Q: What does r²SCAN give for a Zn atom (bonded to 4 O; 3.06 Å from the defect) at an O vacancy (charge +2; the missing O was bonded to 2 In and 2 Zn; nearest metals In at 2.4 Å, Zn at 2.5 Å, Zn at 2.7 Å, In at 2.8 Å and Zn at 2.9 Å) in a-In-Zn-O (cation ratio In:Zn = 1:2) (remark: not checked against measurements; a learned potential made the glass; includes a lasting rearrangement of the glass; without the cell's charged background, about 0.2 eV higher per unit of positive charge; with the core hole its sign may differ)?
A: The initial-state Zn 1s core-level binding energy shift relative to the Zn average in the defect-free film is 0.00 eV and the initial-state zinc 1s core-electron binding energy minus that of the same atom without the defect is -0.01 eV.

Q: What does r²SCAN give for a Zn atom (bonded to 5 O; 2.85 Å from the defect) at interstitial H (charge +1; as a hydroxyl; nearest metals Ga at 2.4 Å, Ga at 2.5 Å, Ga at 2.6 Å, In at 2.8 Å and Zn at 2.8 Å) in amorphous mixed oxide of indium, gallium and zinc in the atomic proportions 2:3:1 (remark: not checked against measurements; a learned potential made the glass; without the cell's charged background, about 0.2 eV higher per unit of positive charge; with the core hole its sign may differ)?
A: The initial-state Zn 1s core-level binding energy shift relative to the Zn average in the defect-free film is 0.09 eV and the initial-state zinc 1s core-electron binding energy minus that of the same atom without the defect is -0.06 eV.